{"formula": "Si0.5Ge0.5(100)-(2×1), with one H on each dimer atom, then modified (added O: 13.1 per nm²)", "case": "recoil ejection of Si(OH)2 from the surface, kick along the outward normal to the group Si(OH)2 as a whole, which has 2 Si-O bonds to the surface and whose Si lies 1.80 Å below the highest atom, 1.22 nm² cell at 0 K, one trajectory after a recoil of 12.34 eV, the departing fragment being the kicked atoms with any ligands that hung on them, less any that have broken away", "xc": "r2SCAN molecular dynamics", "rise of the departing fragment (at 8.46 fs) [Å]": 0.51, "rise of the departing fragment (at 19.42 fs) [Å]": 1.04, "rise of the departing fragment (at 34.04 fs) [Å]": 1.52, "rise of the departing fragment (at 57.27 fs) [Å]": 2.01, "rise of the departing fragment (at 102.44 fs) [Å]": 2.51}
{"formula": "fluorinated α-Al2O3(0001) (5.1 terminal + 5.1 bridging F nm⁻²)", "case": "recoil ejection of AlF from the surface, Al at z_top − 3.24 Å (z_top = highest atom), AlF kicked as one unit along the outward normal with its shared ligands, bonded to the surface via 5 Al-O and 2 F-Al, A = 1.37 nm², T = 0 K, 33.07 eV recoil, single trajectory, fragment = kicked atoms + ligands that went with them − any that came off", "xc": "r2SCAN molecular dynamics", "rise of the departing fragment (at 4.61 fs) [Å]": 0.54, "rise of the departing fragment (at 9.43 fs) [Å]": 1.06, "rise of the departing fragment (at 13.72 fs) [Å]": 1.50, "rise of the departing fragment (at 19.09 fs) [Å]": 2.01, "rise of the departing fragment (at 24.79 fs) [Å]": 2.52, "rise of the departing fragment (at 31.21 fs) [Å]": 3.06}
{"formula": "Br/Al(110) at a coverage of 6.7 atoms/nm²", "case": "recoil ejection of Al from the surface, kick along the outward normal to the Al atom, which has 7 Al-Al and 2 Al-Br bonds to the surface and lies 2.24 Å below the highest atom, 0.90 nm² cell at 0 K, one trajectory after a recoil of 9.541 eV, the departing fragment being the kicked atoms with any ligands that hung on them, less any that have broken away", "xc": "r2SCAN molecular dynamics", "rise of the departing fragment (at 6.6 fs) [Å]": 0.54, "rise of the departing fragment (at 13.85 fs) [Å]": 1.07, "rise of the departing fragment (at 21.97 fs) [Å]": 1.50, "rise of the departing fragment (at 44 fs) [Å]": 2.01, "rise of the departing fragment (at 149.56 fs) [Å]": 2.51, "rise of the departing fragment (at 211.89 fs) [Å]": 3.05}
{"formula": "amorphous SiO2 carrying 2.1 Me3SiO and 2.1 OH per square nanometre", "case": "recoil ejection of Si(OH)2 from the surface, 17.43 eV recoil of Si(OH)2 as a whole along the outward surface normal, 2 Si-O bonds to the surface, Si 4.83 Å below the highest atom, 1.45 nm² cell, 0 K, single trajectory, departing fragment = kicked atoms plus any ligands still attached, minus any atoms that broke away", "xc": "r2SCAN molecular dynamics", "remark": "may be off, as the trajectory didn't conserve energy well; a learned potential made the glass", "rise of the departing fragment (at 340.7 fs) [Å]": 6.50, "rise of the departing fragment (at 395.72 fs) [Å]": 7.01, "rise of the departing fragment (at 454.26 fs) [Å]": 7.50, "rise of the departing fragment (at 501.87 fs) [Å]": 8.01}